DFT results

Co2LuKF8 in I422, tetragonal by DFT-r2SCAN => net spin moment 0.5 Bohr magnetons per atom
AlGe2TaO6 in Fm-3m, cubic by DFT-PBE => hole conductivity effective mass (directional harmonic mean) 0.416 m₀